Computed values

With HISS, we obtain for Ir_Ga in gallium monoarsenide (spin-polarized, total moment 1 μB at charge state +1 and 2 μB at charge state 0) (remark: the spin is unsure; such values missed their lab check) a PL FWHM (0 K, electron capture, initial charge +1) of 0.12 eV and a PL band width W(0 K) for hole capture by the 0 state of 0.12 eV.
Calculations on a vacancy of C next to interstitial H in 4H-SiC [P63mc] (on the quasi-cubic site of C, net spin 1 μB at charge +2 and 0 μB at charge +1, in a metastable form at charge +2) with hybrid DFT (HSE06) (remark: one charge is never the lowest (negative U); such values missed their lab check) yield a PL FWHM (0 K, electron capture, initial charge +2) of 0.43 eV.
With DD-r²SCAN, we obtain for a nearest-neighbor Ti_Si–v_N pair in β-trisilicon tetranitride (N site type: 3 × Si at mean 1.73 Å, spin polarization 0 μB at q = -1 and 1 μB at q = -2, metastable minimum used for q = -2) (remark: such values missed their lab check) a PL FWHM (0 K, electron capture, initial charge -1) of 0.56 eV and a PL band width W(0 K) for hole capture by the -2 state of 0.55 eV.
With HISS, we obtain for a nearest-neighbor Se_Si–Ni_i pair in elemental silicon (spin-polarized, total moment 1 μB at charge state +1 and 0 μB at charge state 0) (remark: such values missed their lab check) a PL FWHM (0 K, electron capture, initial charge +1) of 0.06 eV and a PL band width W(0 K) for hole capture by the 0 state of 0.07 eV.
Calculations on Re_Ti in rutile titanium(IV) oxide (net spin moment: 1 μB for charge +2, 2 μB for charge +1, metastable defect configuration for charge +1) with DD-r²SCAN (remark: depends on the cell's size; the host also self-traps holes; such values missed their lab check) yield a PL band width W(0 K) for hole capture by the +1 state of 0.52 eV.
Calculations on a nearest-neighbor Ta_Hf–H_i pair in hafnium zirconate [Pc] (net spin moment: 1 μB for charge +1, 0 μB for charge 0, metastable defect configuration for charge +1) with HISS (remark: one charge is never the lowest (negative U); a lower electronic state was found; one vibration describes it poorly; the host also self-traps holes; such values missed their lab check) yield a PL band width W(0 K) for hole capture by the 0 state of 0.59 eV.
Calculations on Ge on C's site next to interstitial H in C [Fd-3m] (net spin 1 μB at charge 0 and 0 μB at charge -1, in a metastable form at charge 0) with DD-r²SCAN (remark: the pair isn't bound at some charges; such values missed their lab check) yield a PL FWHM (0 K, electron capture, initial charge 0) of 0.28 eV and a PL band width W(0 K) for hole capture by the -1 state of 0.25 eV.
Calculations on a nearest-neighbor v_Ga–H_i pair in monoclinic gallium sesquioxide (Ga site type: 4 × O at mean 1.84 Å, spin polarization 1 μB at q = -1 and 0 μB at q = -2, metastable minimum used for q = -1) with DD-r²SCAN (remark: such values missed their lab check) yield a PL FWHM (0 K, electron capture, initial charge -1) of 0.61 eV.
With HISS, we obtain for a nearest-neighbor Si_Al–H_i pair in α-aluminum(III) oxide [R-3c] (net spin moment: 1 μB for charge +1, 0 μB for charge 0, metastable defect configuration for charge +1) (remark: one charge is never the lowest (negative U); such values missed their lab check) a PL FWHM (0 K, electron capture, initial charge +1) of 1.09 eV and a PL band width W(0 K) for hole capture by the 0 state of 0.91 eV.
With hybrid DFT (HSE06), we obtain for a nearest-neighbor v_Hf–v_O pair in monoclinic hafnium(IV) oxide (O site type: 3 × Hf at mean 2.08 Å, spin polarization 0 μB at q = -2 and 1 μB at q = -3, metastable minimum used for q = -2) (remark: the host also self-traps holes; such values missed their lab check) a PL band width W(0 K) for hole capture by the -3 state of 0.51 eV.
With hybrid DFT (HSE06), we obtain for a nearest-neighbor P_N–F_i pair in gallium mononitride (net spin moment: 1 μB for charge +2, 0 μB for charge +1, metastable defect configuration for charge +1) (remark: it has rearranged away from the named sites; one charge is never the lowest (negative U); such values missed their lab check) a PL FWHM (0 K, electron capture, initial charge +2) of 0.33 eV and a PL band width W(0 K) for hole capture by the +1 state of 0.40 eV.